Computed values

[transition-state theory on optB88-vdW//r2SCAN+rVV10] a-SiO₂ (4.1 OH/nm²), reaction O-H* + Ta(NtBu)(NMe2)3 → O-Ta(NtBu)(NMe2)2* + HNMe2 (Ta(NtBu)(NMe2)3 = (tert-butylimido)tris(dimethylamido)tantalum) at a full inhibitor layer of (dimethylamino)trimethylsilane (bound by SiMe3(NMe2) + H* → SiC3H9* + C2H7N; 2.8 per nm²), supercell area 1.45 nm², p_gas = 10 Pa (remark: not checked against measurements; from a constrained structure, not a true saddle; one patch of a glass that a learned potential made; the slab has a lower form; with estimated vibrations): log10 of the net rate per site in s⁻¹ at 150 °C, ignoring competing reactions = -18.3, log10 of the net rate per site in s⁻¹ at 250 °C, ignoring competing reactions = -15.6, log10 of the net rate per site in s⁻¹ at 350 °C, ignoring competing reactions = -13.8
[transition-state theory on rev-vdW-DF2//r2SCAN+rVV10] a-HfO₂ (6.7 OH/nm²), reaction O-[C3H9Si]* + ZrCl4 → O-ZrCl3* + [C3H9Si]Cl at a full inhibitor layer of (dimethylamino)trimethylsilane (bound by SiMe3(NMe2) + H* → SiC3H9* + C2H7N; 2.5 per nm²), supercell area 1.19 nm², p_gas = 10 Pa (remark: not checked against measurements; one patch of a glass that a learned potential made; with estimated vibrations): log10 of the rate constant from the adsorbed state in s⁻¹ at 250 °C = 2.8
[optB88-vdW//r2SCAN+rVV10] bare TiN(100), reaction MoO2Cl2 → MoO2Cl2* (between the inhibitors) at a full inhibitor layer of 2,2,6,6-tetramethyl-3,5-heptanedione (enol) (bound by Hthd → C11H19O2* + ½ H2; 1.7 per nm²), 1.78 nm² cell (remark: not checked against measurements; its electronic state is in doubt; the top may be a constrained point on the way into the layer): transition-state energy relative to the separated reactants = -1.14 eV
[transition-state theory on r2SCAN+rVV10] pristine W(110), reaction SiH(NMe2)3 → Si(NMe2)3* + H* (SiH(NMe2)3 = tris(dimethylamino)silane) at a full inhibitor layer of aniline (bound by aniline → C6H6N* + ½ H2; 2.7 per nm²), less one molecule per cell,, supercell area 1.48 nm², p_gas = 10 Pa (remark: not checked against measurements; with estimated vibrations): Arrhenius activation energy for reaction from the adsorbed state (250 °C) = 0.41 eV, log10 of the prefactor of the reaction from the adsorbed state in s⁻¹ at 250 °C = 10.3, log10 of the rate constant from the adsorbed state in s⁻¹ at 250 °C = 6.4, log10 of the reverse rate constant in s⁻¹ at 250 °C = 8.8, log10 of the fraction of impinging molecules that react at 250 °C = -2.4
[rev-vdW-DF2//r2SCAN+rVV10] pristine Ru(0001), tricarbonyl(trimethylenemethane)ruthenium adsorbed on a full inhibitor layer of 1-octanethiol (bound by OctSH → C8H17S* + ½ H2; 5.7 per nm²), surface cell area 1.57 nm² (remark: not checked against measurements): energy change on adsorption of the intact molecule (negative if bound) = -0.26 eV
[rev-vdW-DF2//r2SCAN+rVV10] distorted cubic TaN(100), bare, reaction Mo(PhEt)2 → C16H19Mo* + H* (by C-H scission, with the H going to the surface's N; Mo(PhEt)2 = bis(ethylbenzene)molybdenum), surface cell area 1.54 nm² (remark: r2SCAN+rVV10 missed its lab check on barriers; a higher saddle may lie on the way; a structure isn't fully relaxed; its electronic state is in doubt; the adsorbed molecule has a nearly broken bond; the ideal slab's distortion is peculiar to this cell): energy barrier with respect to the adsorbed state = 0.67 eV
[optB88-vdW//r2SCAN+rVV10] bare Cu(111), HfCl4 adsorbed on a full inhibitor layer of pinacolborane (bound by HBpin → BC6H12O2* + ½ H2; 2.7 per nm²), 1.48 nm² cell (remark: not checked against measurements): energy change on adsorption of the intact molecule (negative if bound) = -0.46 eV
[r2SCAN+rVV10] amorphous Si3N4 with 4.3 F and 4.3 NH per nm², reaction Hf(OtBu)4 → Hf(OtBu)3* + OtBu* (opening one of the surface's Si-N bonds; Hf(OtBu)4 = tetrakis(tert-butoxo)hafnium), 1.16 nm² cell (remark: this method missed its lab check on barriers; a higher saddle may lie on the way; crowded by its periodic images; its edge-sharing tetrahedra may be unusually reactive; one patch of a glass that a learned potential made; the slab has a lower form): energy barrier with respect to the adsorbed state = 0.61 eV, transition-state energy relative to the separated reactants = -0.64 eV